Simulation summary

| Crystal | Symmetry | System | Functional | Ionization potential [eV] |
|---|---|---|---|---|
| (010) CaPbF₄ surface | No. 11 | t_film = 3.8 Å | HSE06@PBE | 8.08 |